## reaction Ru(cod)(CO)3* + O* → Ru(CO)3* + cyclo[CH(O)CH2CH2CHCHCH2CH2CH]* on Ru(0001), cod: 1,5-cyclooctadiene
r2SCAN+rVV10//rev-vdW-DF2 results
remark: this method puts whole depositions too far uphill; a ligand is bound by another atom than usual
reaction energy (each species adsorbed separately): 0.67 eV

## the reaction MoOF4* + SiH3* → MoOF3* + SiH3F* on Mo(110)
rev-vdW-DF2 results
remark: this method puts whole depositions too far uphill
reaction energy (each species adsorbed separately): -0.78 eV